DFT results

lanthanum vanadium oxide LaVO3 in C2/m by PBEsol (remark: doubtful: it relaxed to a cell whose proportions differ from the given one's by over 8%) -> net magnetization 0.00 Bohr magnetons per atom
thallium rhodium fluoride Tl2RhF6 in Fm-3m, -3% axial strain in the [110] direction by PBEsol -> net magnetization 0.11 Bohr magnetons per atom